First-principles data

[r2SCAN+rVV10] Ba3InSe4Cl (I4/mcm): heat of formation = -2.06 eV per atom
[DFT-HSE06] TlCe(CO3)2 (C2/c): calculated electronic band gap = 4.45 eV
[r2SCAN shifted to the HSE06 gap] RbK2HgF6 (P2_1/c): b-axis refractive index at 589 nm = 1.58, n (λ = 589 nm, E at 53° to a) = 1.62, RI at 589 nm (20° from the c axis) = 1.70
[DFT-r2SCAN] FeCuSb2 (P-3m1): spectral reflectance R(λ) at 450 nm = 61 %, spectral reflectance R(λ) at 550 nm = 62 %, spectral reflectance R(λ) at 633 nm = 65 %, spectral reflectance R(λ) at 650 nm = 65 %
[DFT-r2SCAN] La2Ir3PtGe4 (P-4m2): lightness (L*) = 73, CIE a* = 3, color parameter b* = 6, metric chroma C*_ab = 7
[r2SCAN+rVV10] BaP (C2/m): distance between nearest phosphorus atoms = 2.25 Å, NN Ba–P separation = 3.18 Å
[DFT-r2SCAN] YMgHg2 (Fm-3m): volume-normalised absorption cross-section of a small spherical particle in water over 400–700 nm = 17 μm²/μm³, volume-normalised absorption cross-section of a small spherical particle in water over 700–1350 nm = 4.3 μm²/μm³
[DFT-r2SCAN] CaIn8 (I4/mmm): distance between nearest indium atoms = 3.22 Å, NN Ca–In separation = 3.38 Å
[DFT-r2SCAN] Sr2RhPt3Zn4 (P-4m2) (remark: metallic, and in good metals electrons carry most of the heat): B/G = 3.36, v_l = 3.78 km/s, shear wave velocity = 1.74 km/s, mean sound speed = 1.96 km/s, Θ_D = 218 K, glass limit of κ_lat = 0.56 W/m·K
[DFT-r2SCAN] Ca2Mg3Sn4 (Cmce): lightness (L*) = 77, CIE a* = 1, color parameter b* = -4, metric chroma C*_ab = 5
[DFT-r2SCAN] Ca3LaPt2 (Pmc21): NN Ca–Pt separation = 2.91 Å, NN La–Pt separation = 3.01 Å
[DFT-r2SCAN] Ta4Fe7Si6 (Im-3m): Ta 5d projected DOS at the Fermi level (states/eV per Ta atom) = 0.26, Fe 3d projected DOS at the Fermi level (states/eV per Fe atom) = 0.42, Si 3p projected DOS at the Fermi level (states/eV per Si atom) = 0.071
[DFT-r2SCAN] Hf2TiNi2 (Immm): lightness (L*) = 81, CIE a* = 2, color parameter b* = 5, metric chroma C*_ab = 6
[DFT-r2SCAN] Ta6W5Rh (Immm): C44 = 94.1 GPa, C55 = 127 GPa, C66 = 95.3 GPa
[DFT-r2SCAN] Ti3Zn2Sn (Cmmm): N(E_F) including spin-orbit coupling = 0.24 per eV per atom
[DFT-r2SCAN] K2ScIO6 (R-3m): O 2p electron count per atom (filled states) = 5.0, occupied O 2p band center relative to the valence band maximum = -2.46 eV
[DFT-r2SCAN] Na3AcPu2S6 (C2/m): electron band mass = 49.00 m_e
[DFT-r2SCAN] TlSr2RuO6 (C2/m), 99Ru Mössbauer spectrum: isomer shift at Ru nuclei with respect to a metallic Ru absorber = 0.04 mm/s, Ru quadrupole interaction eQV_zz = -0.04 mm/s, V_zz(Ru) = -0.55 ×10²¹ V/m², asymmetry parameter of the electric field gradient at Ru = 0.71
[DFT-r2SCAN] TiRhAs (Pnma): elastic shear modulus = 82.3 GPa, Young modulus = 216 GPa, Poisson's ratio ν = 0.31, ρ = 8.36 g/cm3, inverse volume compressibility = 193 GPa, universal anisotropy index A^U = 0.13
[r2SCAN+rVV10] Tl2Au2PuSe4 (C2/m): NN Au–Se separation = 2.56 Å, NN Pu–Se separation = 2.85 Å, NN Tl–Se separation = 3.22 Å
[DFT-r2SCAN] Cu2NiGeS4 (C2): C11 = 129 GPa, C12 = 66.0 GPa, C13 = 50.9 GPa, C22 = 115 GPa, C23 = 73.1 GPa, C33 = 129 GPa
[DFT-r2SCAN] BaAgCuS2 (Cmme): V_zz(Cu) = -8.99 ×10²¹ V/m², asymmetry parameter of the electric field gradient at Cu = 0.33, magnitude of the Cu quadrupole coupling constant = 47.8 MHz, highest-frequency Cu NQR line = 24.3 MHz, V_zz(S) = 3.74 ×10²¹ V/m², asymmetry parameter of the electric field gradient at S = 0.47
[DFT-r2SCAN] Sc8Fe2Pd (C2/m): logarithmic volume derivative of the magnetic moment = 2.16, inverse volume compressibility = 64.4 GPa
[DFT-r2SCAN] SrMgGe2O6 (C2/c): ρ = 4.04 g/cm3